PBE run on YScPt (space group Pnma) finished: mean atomic volume = 22.7 Å^3/atom
r²SCAN+rVV10 run on CuI (space group P4/nmm) finished: m*_DOS,e = 0.23 m₀, smallest principal value of the conduction-band effective mass tensor = 0.23 m₀, heaviest principal electron mass = 0.25 m₀, energy of the next band above the CBM at the same k-point, relative to the CBM = 1.39 eV, valence-band DOS effective mass = 1.90 m₀, lowest hole effective mass in any crystal direction = 0.64 m₀; vs expt.: CuI (F-43m): electron mass 0.33 m_e (from emission band temperature shift, exciton-electron collision emission); CuI (γ, F-43m): hole mass 1.4 m_e
r²SCAN+D4 run on ZnUO4 (zinc uranate) (space group R-3m, rhombohedral) finished: formation energy from the elements = -2.66 eV per atom
PBE, from the optical spectrum run on titanium molybdenum carbide TiMo2C (space group I4/mmm, tetragonal), wavelength: 450, thickness: 10 finished: plasma frequency ωp of the free electrons = 3.97 eV